First-principles data

We ran HSE06 hybrid DFT on Zn substituting for Co in TaIrCo4 in F-43m (1 in 16) (remark: doubtful: the cells may be in different spin or electronic states, so their differences needn't come from the stated change) and found that its N(E) within ~0.4 eV of EF is 0.316 states/eV per atom and its spin polarization P close to the Fermi level is -57.55 %.

We ran DFT (PBEsol) on Cl replacing F in RbF2 in I4/mmm (1 in 16) and found that its N(E) within ~0.4 eV of EF is 0.833 states/eV per atom.

When ScHCl in R-3m is calculated with vdW-DF3-opt2, the N(E) within ~0.4 eV of EF is 0.255 states/eV per atom.

When HfBi2Sb in Cmc2_1 is calculated with OFR2, the N(E) within ~0.4 eV of EF is 0.501 states/eV per atom.

We ran SCAN on a neutral Al-on-Rh antisite (site 1 of 2) in Ti6Rh7Al16 in Fm-3m (29-atom cell) and found that its N(E) within ~0.4 eV of EF is 0.364 states/eV per atom.

When Sc8AgAu3Hg2Al2 in Cm is calculated with DFT (PBEsol), the N(E) within ~0.4 eV of EF is 0.842 states/eV per atom, the maximum zone-centre phonon frequency ω_max of the modelled cell is 298.7 1/cm and the Sc4Ag2HgAl–Sc4Au2HgAl mixing energy (R-3m endmembers as reference) is -1.326 meV per atom.

When a neutral Bi-on-Sb antisite defect in Pt2BiSb in P-6m2 (32-atom cell) is calculated with HSE06 hybrid DFT, the N(E) within ~0.4 eV of EF is 0.424 states/eV per atom.

When C40 TaGe2 is calculated with DFT-LDA, the N(E) within ~0.4 eV of EF is 0.323 states/eV per atom.

We ran DFT-LDA on B replacing N (next to 3 Hf and 3 Zr) in HfZrNbN2 in R3m (25% B) and found that its N(E) within ~0.4 eV of EF is 0.495 states/eV per atom.

We ran MS-PBEl on D019 WCo3 and found that its N(E) within ~0.4 eV of EF is 0.594 states/eV per atom, its spin polarization P close to the Fermi level is 7.57 % and its highest spin magnetic moment among all atomic sites is 0.663 μB.

We ran HSE06 hybrid DFT on Ca2LaCu4Si4 in Immm and found that its N(E) within ~0.4 eV of EF is 0.347 states/eV per atom.

We ran r2SCAN meta-GGA on a neutral W-on-Si antisite defect (site 4 of 5) in W4MoGe5Si5 in Cm (30-atom cell) and found that its N(E) within ~0.4 eV of EF is 0.272 states/eV per atom.

When Pd2Ni2AgIn5 in P3m1 is calculated with r2SCAN+rVV10, the N(E) within ~0.4 eV of EF is 0.403 states/eV per atom.

We ran BEEF-vdW on rhombohedral perovskite LaCuO3 and found that its N(E) within ~0.4 eV of EF is 0.307 states/eV per atom.

When a neutral vacant O site in Lu5Si3O in Fmmm (36-atom cell) is calculated with DFT (PBEsol), the N(E) within ~0.4 eV of EF is 0.677 states/eV per atom.

We ran r2SCAN+rVV10 on Co3Ni3Cu4 in P3m1 and found that its N(E) within ~0.4 eV of EF is 0.701 states/eV per atom, its spin polarization P close to the Fermi level is -54.47 % and its highest spin magnetic moment among all atomic sites is 1.975 μB.

When a neutral native Se interstitial in Y8C3Se4O in R-3m (32-atom cell) is calculated with r2SCAN meta-GGA, the N(E) within ~0.4 eV of EF is 0.160 states/eV per atom.

When Nb replacing Ti (site 1 of 5) in TiAl in P3m1 (1 in 20) is calculated with DFT (PBEsol), the N(E) within ~0.4 eV of EF is 0.874 states/eV per atom.

When Ca2AgZn3Sn4 in C222 is calculated with DFT (PBEsol), the N(E) within ~0.4 eV of EF is 0.248 states/eV per atom.

When Fe substituting for Ni in ZrIr2Ni in P4/mmm (1 in 8) is calculated with r2SCAN meta-GGA (remark: doubtful), the N(E) within ~0.4 eV of EF is 0.669 states/eV per atom, the spin polarization P close to the Fermi level is 0.81 %, the net spin magnetic moment per cell is 0.463 μB and the highest spin magnetic moment among all atomic sites is 2.815 μB.

We ran WC on Mn replacing Ni (site 4 of 4) in Ru4IrNi2 in P3m1 (25% Mn) and found that its N(E) within ~0.4 eV of EF is 1.024 states/eV per atom.

When Ta5Zn in P2/m is calculated with DFT (PBEsol), the N(E) within ~0.4 eV of EF is 0.962 states/eV per atom.

We ran DFT (PBEsol) on Cr substituting for Mn in MnCo2Ge in Fm-3m (25% Cr) and found that its N(E) within ~0.4 eV of EF is 0.499 states/eV per atom, its spin polarization P close to the Fermi level is 63.58 %, its net spin magnetic moment per cell is 19 μB and its highest spin magnetic moment among all atomic sites is 2.996 μB.

We ran DFT-LDA on TiAu2 in I4/mmm and found that its N(E) within ~0.4 eV of EF is 0.758 states/eV per atom and its highest spin magnetic moment among all atomic sites is 0.000 μB.

We ran HISS on Pd replacing Sn in Ti2Sn in P6_3/mmc (1 in 12) and found that its N(E) within ~0.4 eV of EF is 0.450 states/eV per atom.

When Sc replacing Zr (13-fold site) in Co2Zr3Si4 in C2/m (1 in 9) is calculated with r2SCAN+SOC, the N(E) within ~0.4 eV of EF is 0.549 states/eV per atom.

When Sn substituting for Hf (site 4 of 5) in Hf5TiNbN7 in R3m (20% Sn) is calculated with r2SCAN meta-GGA, the N(E) within ~0.4 eV of EF is 0.249 states/eV per atom.

When a neutral Y vacancy in YNi5B2 in Immm (32-atom cell) is calculated with DFT-LDA, the N(E) within ~0.4 eV of EF is 0.540 states/eV per atom.

When Na replacing Ti in delta′-Ti2N (1 in 20) is calculated with HSE06 hybrid DFT, the N(E) within ~0.4 eV of EF is 0.345 states/eV per atom.

We ran DFT (PBEsol) on a neutral vacant Zn site in UNi4Zn in F-43m (24-atom cell) and found that its N(E) within ~0.4 eV of EF is 1.344 states/eV per atom.

When Ti3Ru2Au in P4/mmm is calculated with TM, the N(E) within ~0.4 eV of EF is 0.744 states/eV per atom.

When a neutral Co vacancy in Fe2CoNi3 in Cmmm (36-atom cell) is calculated with HSE06 hybrid DFT, the N(E) within ~0.4 eV of EF is 0.303 states/eV per atom, the spin polarization P close to the Fermi level is -26.65 %, the net spin magnetic moment per cell is 59.66 μB and the highest spin magnetic moment among all atomic sites is 3.373 μB.